First-principles data

Task: estimate the r²SCAN ΔSCF on HSE06 geometries result for an O atom (bonded to 1 Si at 1.63 Å and 1 Hf at 2.07 Å with an angle of 137°; 3.6 Å from the defect's centre; 0.9 Å into the amorphous HfO2 from the interface) at a Si dangling bond (backed by three Si) with added Cl (charge 0; at the interface) in a stack of (001)Si/HfO2 structure (remark: atoms' shifts narrowly missed their lab check; one small model of the interface).
Answer: core-level shift (CLS) of O 1s from its mean binding energy inside the pristine (defect-free) amorphous HfO2 0.40 eV

Q: What does r²SCAN ΔSCF on HSE06 geometries give for an O atom (bonded to 1 H at 1.00 Å, 1 Al at 1.91 Å and 2 Zn at 2.02 Å; bonded to the added H; 0.5 Å into the amorphous InGaZn4O7 from the interface) at W on Zn's site with added H (charge +5; 1.9 Å into the amorphous InGaZn4O7 from the interface) in a stack of amorphous InGaZn4O7 capped with amorphous Al2O3 (remark: atoms' shifts narrowly missed their lab check; one small model of the interface; includes a wider rearrangement of the stack; an unsure alignment)?
A: The core-level shift (CLS) of O 1s from its mean binding energy inside the pristine (defect-free) amorphous InGaZn4O7 is 2.22 eV.

Task: estimate the HSE06 ΔSCF on r²SCAN geometries result for an O atom (neighbours Ga at 1.85 Å (which has 4 O), Ga at 1.86 Å (4 O), In at 2.23 Å (5 O); 2.84 Å from the defect) at an O vacancy holding one H (charge +1; as H on metal; the missing O was bonded to 1 In and 2 Ga; nearest metals Ga at 2.1 Å, In at 2.5 Å, Ga at 2.6 Å, Ga at 3.2 Å and Ga at 3.4 Å) in amorphous 1:4:1 indium-gallium-zinc oxide (remark: not checked against measurements; a learned potential made the glass; without the cell's charged background, about 0.2 eV higher per unit of positive charge).
Answer: O 1s core-level shift (CLS) from the mean O binding energy in the pristine film 0.71 eV

Task: estimate the HSE06 ΔSCF on r²SCAN geometries result for an O atom (neighbours In at 2.08 Å (which has 5 O), Ga at 2.11 Å (5 O), In at 2.14 Å (5 O), Zn at 2.14 Å (4 O); 2.79 Å from the defect) at an O vacancy (charge +2; the missing O was bonded to 1 In, 1 Ga and 1 Zn; nearest metals Zn at 2.3 Å, In at 2.4 Å, Ga at 2.6 Å, In at 3.0 Å and In at 3.2 Å) in amorphous 2:3:1 indium-gallium-zinc oxide (remark: not checked against measurements; a learned potential made the glass; includes a lasting rearrangement of the glass; without the cell's charged background, about 0.2 eV higher per unit of positive charge).
Answer: O 1s core-level shift (CLS) from the mean O binding energy in the pristine film 0.00 eV

Task: estimate the LAK ΔSCF on r²SCAN geometries result for an O atom (neighbours Zn at 1.89 Å (which has 4 O), Zn at 1.89 Å (4 O), Zn at 1.94 Å (4 O); 2.55 Å from the defect) at interstitial H (charge -1; as H on metal; nearest metals Zn at 1.6 Å, Zn at 1.7 Å, Zn at 2.4 Å, Zn at 2.4 Å and Zn at 3.0 Å) in amorphous gallium zinc oxide with an atomic Ga:Zn ratio of 1:5 (remark: not checked against measurements; a learned potential made the glass; usually not the lowest form at this charge; without the cell's charged background, about 0.2 eV higher per unit of positive charge).
Answer: O 1s core-level shift (CLS) from the mean O binding energy in the pristine film -1.03 eV

Task: estimate the HSE06 ΔSCF on r²SCAN geometries result for a S–Ca defect pair (S_O–Ca_Hf) in baddeleyite-type HfO2 (charge +2, on the O site with 3 Hf at 2.04 to 2.14 Å, atom: O with 1 S at 1.65 Å, 2 Hf at 2.09 to 2.48 Å and 1 Ca at 2.32 Å, 1.6 Å from the defect) (remark: such values missed their lab check).
Answer: O 1s core-level shift relative to the same site in the perfect crystal 2.54 eV and O 1s core-level shift with respect to the site-averaged pristine bulk value 2.28 eV

Task: estimate the r²SCAN ΔSCF result for an O atom (neighbours Ga at 1.83 Å (which has 4 O), Ga at 1.89 Å (4 O), Ga at 1.99 Å (5 O); 2.67 Å from the defect) at interstitial H (charge -1; as H on metal; nearest metals In at 1.8 Å, Ga at 1.9 Å, Ga at 2.6 Å, In at 2.7 Å and Ga at 3.2 Å) in amorphous indium gallium oxide with an atomic In:Ga ratio of 1:2 (remark: not checked against measurements; a learned potential made the glass; usually not the lowest form at this charge; without the cell's charged background, about 0.2 eV higher per unit of positive charge).
Answer: O 1s core-level shift (CLS) from the mean O binding energy in the pristine film 0.44 eV

Q: What does HSE06 ΔSCF on r²SCAN+rVV10 geometries give for an O atom (in C4H11O3Si; bonded to H and Si; accepting an H bond from O, donating an H bond to O) of the adsorbed product of the step O-Si(OEt)3* + H2O → O-Si(OH)(OEt)2* + EtOH (earlier: Si(OEt)4 binds at O-H and loses OEt as EtOH) on amorphous InGaZnO4 surface with OH at an areal density of 6.9 nm⁻² (0.86 nm⁻² coverage) (remark: not checked against measurements; one small patch, and a learned potential made the glass; the surface is metastable, as it has a lower form; the product may have lower forms)?
A: The O 1s binding energy shift relative to O bonded to 2 H in gas-phase H2O is -3.57 eV.

Task: estimate the HSE06 ΔSCF on r²SCAN geometries result for a H–Al defect pair (H_i–Al_La) in hexagonal La2O3 (charge +1, atom: O with 5 La at 2.42 to 2.80 Å, 3.6 Å from the defect) (remark: such values missed their lab check).
Answer: O 1s core-level shift relative to the same site in the perfect crystal -0.16 eV and O 1s core-level shift with respect to the site-averaged pristine bulk value -0.42 eV

Q: What does r²SCAN ΔSCF give for the O atom (of those within 4 Å) whose 1s level changes most at an O vacancy holding one H (charge -1; with two electrons trapped on metals) in amorphous 1:1:4 indium-gallium-zinc oxide (remark: not checked against measurements; a learned potential made the glass; without the cell's charged background, about 0.2 eV higher per unit of positive charge; most sites may ionize in a larger cell; some sites include a lasting rearrangement of the glass; most sites are probably less stable than at charge +1)?
A: The O 1s BE shift vs. the defect-free film's O mean (average of 22 sites) is -0.38 eV, the O 1s binding energy minus its mean over O atoms in the defect-free film, lowest of 22 sites is -1.39 eV, the O 1s core-level shift (CLS) from the mean O 1s BE of the defect-free film, maximum across 22 sites is 0.67 eV, the mean O 1s core-level binding-energy shift over the 3 sites bonded to 1 In, 1 Ga and 2 Zn (relative to the O mean in the defect-free film) is -0.06 eV and the chemical shift of the O 1s binding energy with respect to its average in the defect-free film, averaged over the 4 O atoms bound to 1 In and 3 Zn is -0.99 eV.

Q: What does r²SCAN ΔSCF give for an O atom (neighbours Zn at 1.91 Å (which has 4 O), Zn at 2.04 Å (5 O), In at 2.11 Å (5 O), In at 2.24 Å (6 O)) in amorphous In-Ga-Zn oxide (In:Ga:Zn = 3:1:1) (defect-free, quenched sample 8) (remark: not checked against measurements; a learned potential made the glass)?
A: The O 1s core-level shift (CLS) from the mean O binding energy in the pristine film is -0.32 eV.

Task: estimate the r²SCAN ΔSCF result for Ge on Al's site next to La on Al's site in alpha-Al2O3 in R-3c (charge +1, atom: O with 2 Al at 1.85 to 1.90 Å, 1 Ge at 1.93 Å and 1 La at 2.53 Å, 1.9 Å from the defect) (remark: such values missed their lab check).
Answer: O 1s BE shift vs. pristine crystal 0.22 eV, initial-state term of ΔEB(O 1s) (defective minus perfect crystal) 0.61 eV and final-state relaxation contribution to the O 1s BE shift from the perfect-lattice value -0.39 eV